Simulation summary

crystal	space group	measured	theory	cell parameter a [Å]	cell length c [Å]
TiBe12	I4/mmm	a = 7.35, c = 4.19 Å (D2b, alternative cell to larger D2a cell)	HSEsol	7.291	4.112
1T-GeI2	-	a = 4.249 Å (CdI2 type)	r²SCAN	4.270	7.162